DFT results

Within DD-r2SCAN + one-dimensional multiphonon theory with HSE06 coupling, a Te_O center in monoclinic hafnium(IV) oxide (on the O site with 3 Hf neighbours at a mean 2.08 Å, net spin 0 μB at charge +2 and 1 μB at charge +1) (remark: it has rearranged away from the named sites; a lower electronic state was found; one charge is never the lowest (negative U); the host also self-traps holes; depends on where the coupling is taken; such values missed their lab check badly, and real capture can be far faster) is found to have a direct multiphonon hole capture cross-section at 300 K, charge state +1 of 1.3e-24 cm².
Within r2SCAN + one-dimensional multiphonon theory with HSE06 coupling, the (As_N–V_Ga) defect complex in wurtzite gallium mononitride [P6₃mc] (net spin 0 μB at charge -1 and 1 μB at charge -2) (remark: the same atoms are lower as another defect; one charge is never the lowest (negative U); such values missed their lab check badly, and real capture can be far faster) is found to have a direct MPE electron capture cross section at 300 K (initial charge -1) of 3.9e-18 cm².